First-principles data

Formula, Functional, Result
Al0.5625Ga0.4375As0.3125Sb0.6875/InAs on InAs(001), HSE06 with spin–orbit coupling, CBO (InAs − Al0.5625Ga0.4375As0.3125Sb0.6875) -1.067 eV; VBO (Al0.5625Ga0.4375As0.3125Sb0.6875 − InAs) 0.272 eV; calculated energy gap of Al0.5625Ga0.4375As0.3125Sb0.6875 1.095 eV; calculated energy gap of InAs 0.300 eV
Ga0.75Al0.25Sb/InAs interface on a (001) InAs substrate, HSE06 with spin–orbit coupling, CBO (InAs − Ga0.75Al0.25Sb) -1.109 eV; VBO (Ga0.75Al0.25Sb − InAs) 0.511 eV; calculated energy gap of Ga0.75Al0.25Sb 0.898 eV; calculated energy gap of InAs 0.300 eV
GaAs0.75Sb0.25/In0.8125Al0.1875As on InP(001), HSE06 with spin–orbit coupling, CBO (In0.8125Al0.1875As − GaAs0.75Sb0.25) -0.177 eV; VBO (GaAs0.75Sb0.25 − In0.8125Al0.1875As) 0.328 eV; calculated energy gap of GaAs0.75Sb0.25 0.600 eV; calculated energy gap of In0.8125Al0.1875As 0.751 eV
Mg0.8125Hg0.1875S/ZnSe0.875S0.125 interface on a (001) GaAs substrate, HSE06 with spin–orbit coupling, CBO (ZnSe0.875S0.125 − Mg0.8125Hg0.1875S) 0.228 eV; VBO (Mg0.8125Hg0.1875S − ZnSe0.875S0.125) -1.061 eV; calculated energy gap of Mg0.8125Hg0.1875S 3.195 eV; calculated energy gap of ZnSe0.875S0.125 2.362 eV